DFT results

rev-vdW-DF2//r2SCAN+rVV10 gives the reaction C3H7* → H* + C3H6(g) (β-hydride elimination; the group's β H atom goes to the Si atom that bore the alkyl) at the two atoms of one dimer (Si-C3H7 and Si-H) on (001)-oriented Si with an otherwise H-saturated 2×1 surface reconstruction (periodic cell with a 2.36 nm² cross section) (remark: not checked against measurements) an Ea of 3.01 eV and a back-reaction barrier from the surface-bound products of 1.72 eV. HSE06-D3(BJ)//r2SCAN+rVV10 gives the etch step (*N)(*O)2SiF + H2O(g) → (*O)2SiF(OH) + *NH (H2O breaking the Si-N back bond) on amorphous Si2N2O with 1.7 × 10¹⁴ NH2/cm², 3.4 × 10¹⁴ OH/cm² and 3.4 × 10¹⁴ NH/cm² (reacting Si with initial Si–F 1.59 Å, Si–O 1.62 and 1.62 Å and Si–N 1.70 Å, 1.70 Å bond cleaved, 1.18 nm² supercell) (remark: r2SCAN+rVV10 missed its lab check on barriers; a lower path may exist; its edge-sharing tetrahedra may be unusually reactive; one patch of a glass that a learned potential made; one site of one small amorphous model; the path runs on past a lower adduct; the surface is metastable, as it has a lower form) an activation energy from the adsorbed state of 1.70 eV, a ΔETS vs. isolated reactants of 0.89 eV and an Ea,rev (from an intermediate) of 1.20 eV. HSE06-D3(BJ)//r2SCAN+rVV10 gives the etch step (*Ge)3GeF + MeOH(g) → (*Ge)3Ge(OCH3) + HF(g) (MeOH replacing F) on Ge(111) with one F on each top Ge atom (lateral cell area of 1.25 nm²) (remark: r2SCAN+rVV10 missed its lab check on barriers) an activation energy from the adsorbed state of 0.48 eV, a ΔETS (relative to the separated reactants) of -0.07 eV, an energy barrier of the back reaction from the adsorbed products of 0.38 eV and a highest overall barrier between any state and a later state, with the desorption step counted of 0.48 eV. r2SCAN+rVV10 predicts that the reaction Cl* + H* → HCl (ligand's removal by adsorbed hydrogen; following HCl → Cl* + H*) on uncovered Pt(111) surface (1.07 nm² slab cell) (remark: not checked against measurements; its electronic state is in doubt) has an E_act, measured from the start of the reaction coordinate of 0.94 eV, a reverse barrier height with respect to the products in their adsorbed state of 0.00 eV and an energetic span δE, max(Ej − Ei) with state j after state i, desorption included of 1.29 eV. HSE06-D3(BJ)//r2SCAN+rVV10 with a ωB97M-V cluster correction predicts that the etch step (*O)3Si(NH2) + HCl(g) → (*O)2SiCl(NH2) + *OH (HCl breaking the Si-O back bond) on α-cristobalite SiO2(101) with 4.9 single silanols per nm² (1.63 nm² cell) (remark: r2SCAN+rVV10 missed its lab check on barriers; a higher saddle may lie on the way; a proton is already shared or passed in the adsorbed state) has an activation energy from the adsorbed state of 1.87 eV and an effective barrier (largest energy rise from an earlier to a later state along the pathway) of 1.87 eV. r2SCAN+rVV10 gives the reaction O-H* + O-WF5* → (O)2WF4* + HF (later ligand exchange; following O-H* + WF6 → O-WF5* + HF; the grafted W is bonded to two O of the surface) on hydroxylated monoclinic HfO2(-111), with 2.3 terminal OH and 2.3 bridging OH per nm² (1.31 nm² cell) (remark: this method missed its lab check on barriers) an Ea of 1.40 eV, a back-reaction barrier from the surface-bound products of 0.02 eV and an overall barrier height including desorption, max(Ej − Ei) over all states i and later states j of 2.09 eV. RPBE//r2SCAN+rVV10 gives the etch step O3(g) → O (on 1 S) + O2 (near the surface, with no covalent bond to it) (O3 breaking its O-O bond) on single-layer WS2 (lateral cell area of 1.39 nm²) (remark: not checked against measurements; a spin crossing wasn't calculated) an activation energy from the adsorbed state of 0.76 eV, a ΔETS (relative to the separated reactants) of 0.86 eV and an overall activation energy, taken as the largest climb from any state to a later one of 0.86 eV. HSE06-D3(BJ)//r2SCAN+rVV10 gives the reaction AsH3(g) → AsH2* + H* (dissociative adsorption; AsH2 goes to the In atom and H to the Sb atom) at two bonded surface atoms (bare In and bare Sb) on unpassivated clean InSb(110) surface (1.80 nm² slab cell) (remark: r2SCAN+rVV10 missed its lab check on barriers) an activation energy from the adsorbed state of 1.30 eV, an energy of the transition state above the separated reactants of 0.57 eV and an activation energy for the back reaction of 0.88 eV.